DFT results

DFT-r2SCAN gives the (01-15) surface plane of InCaO2 (R-3m) (remark: perhaps lowered by a distortion) a surface energy σ of 0.04 J/m2.